Computed values

InGa3Al2P2As4 [No. 1]
functional: PBE
remark: doubtful: it includes the strain energy of another functional's geometry
energy of mixing from In2AlPAs2 and Ga2AlPAs2 in the Cm structure: 6.375 meV/atom